{"formula": "monoclinic hafnia", "sg": "P2₁/c", "case": "cadmium dopant on a hafnium site, charge -2, atom: Hf with 7 O at 1.95 to 2.30 Å, 3.9 Å from the defect", "xc": "r2SCAN meta-GGA", "QTAIM atomic charge of Hf in the ground state [e]": 2.62, "defect-induced change in the Bader charge on hafnium [e]": -0.03}